Calculated properties

Compound  Symmetry  System  Method  Result
HfTi3O8  Immm  -  r2SCAN  unit cell dimension a 6.054 Å; lattice parameter b 6.560 Å; c-axis lattice parameter 6.609 Å; ρ 5.694 g/cm^3; average nearest-neighbor distance ⟨dNN⟩ 1.965 Å; minimum distance from Ti to its nearest neighbors 1.943 Å
SiSbI  P3m1  -  rev-vdW-DF2  unit cell dimension a 4.032 Å; c-axis lattice parameter 6.133 Å; ρ 5.321 g/cm^3; average nearest-neighbor distance ⟨dNN⟩ 2.819 Å
WMoO6  Imma  +3.6% uniaxial strain along [001]  LDA  unit cell dimension a 7.412 Å; lattice parameter b 7.413 Å; c-axis lattice parameter 8.099 Å; ρ 5.609 g/cm^3; average nearest-neighbor distance ⟨dNN⟩ 1.805 Å; minimum distance from W to its nearest neighbors 1.740 Å
Sc3AlN4  C2/m  biaxially strained by -2.4% in the (001) plane  PBEsol  unit cell dimension a 9.990 Å; lattice parameter b 3.018 Å; c-axis lattice parameter 5.446 Å; ρ 4.460 g/cm^3; average nearest-neighbor distance ⟨dNN⟩ 2.113 Å; minimum distance from Sc to its nearest neighbors 2.142 Å
CsCdF2I  Pmmm  -  PBE  unit cell dimension a 4.093 Å; lattice parameter b 4.433 Å; c-axis lattice parameter 15.29 Å; ρ 4.911 g/cm^3; average nearest-neighbor distance ⟨dNN⟩ 2.662 Å; minimum distance from F to its nearest neighbors 2.276 Å
WMo2  Fmmm  -  PBE  unit cell dimension a 3.170 Å; lattice parameter b 4.482 Å; c-axis lattice parameter 13.46 Å; ρ 13.05 g/cm^3; average nearest-neighbor distance ⟨dNN⟩ 2.743 Å; minimum distance from W to its nearest neighbors 2.745 Å
Cd2SSe  Pmc21  -  PBEsol  unit cell dimension a 4.216 Å; lattice parameter b 7.306 Å; c-axis lattice parameter 6.876 Å; ρ 5.266 g/cm^3; average nearest-neighbor distance ⟨dNN⟩ 2.555 Å
γ-titanium monohydride  P42/mmc  biaxially strained by -1.5% in the (001) plane  PBE  unit cell dimension a 2.904 Å; c-axis lattice parameter 4.656 Å; ρ 4.133 g/cm^3; average nearest-neighbor distance ⟨dNN⟩ 1.861 Å; minimum distance from Ti to its nearest neighbors 1.861 Å; distance from Ti to its farthest first-shell neighbor 1.861 Å